## amorphous HfO₂ surface with an OH density of 6.7 nm⁻², (cyclopentadienyl)tris(dimethylamido)hafnium adsorbed on a full inhibitor layer of 1-octanethiol (bound by OctSH + OH* → C8H17S* + H2O; 4.2 per nm²), less one molecule per cell,, in-plane cell area 1.19 nm²
transition-state theory on HSE06-D3(BJ)//r2SCAN+rVV10 results
remark: not checked against measurements; one patch of a glass that a learned potential made; with estimated vibrations
Arrhenius parameter Ea of molecular desorption at 250 °C: 0.75 eV
log10 of the first-order rate constant for molecular desorption in s⁻¹ at 150 °C: 10.1
log10 of the first-order rate constant for molecular desorption in s⁻¹ at 250 °C: 11.9
log10 of the first-order rate constant for molecular desorption in s⁻¹ at 350 °C: 13.0